DFT results

c-indium(III) oxide, Mo_{In}-F_{i} pair, charge +1, spin 1/2, on the In site with 6 O at a mean 2.19 Å, about C1 symmetry, nucleus: In with 6 O at 2.12 to 2.25 Å, 3.37 Å from the atom with the most spin; DD-PBE0 on HSE06 geometries (remark: the isotropic part lacks core polarization); isotropic hyperfine coupling constant a_iso for ¹¹⁵In: 102 MHz; ¹¹⁵In dipolar hyperfine coupling T (A∥ = A_iso + 2T): 2.43 MHz